Computed values

the formation of MoF4* and NH3* from Mo(NH3)F4* on the Mo/N-terminated (001) facet of β-phase Mo2N was studied in r2SCAN+rVV10//rev-vdW-DF2 (remark: the same calculation in rev-vdW-DF2 missed its lab check; may include the slab's own magnetism; the barrier may be too low, as DFT didn't follow the whole path), where its reaction barrier measured from the adsorbed reactant equals 1.10 eV. gaseous Co(MeCp)(CO)2 (name: dicarbonyl(methylcyclopentadienyl)cobalt) was studied in ωB97M-V without VV10//ωB97X-D3(BJ), where its magnitude of the dipole moment equals 2.34 D.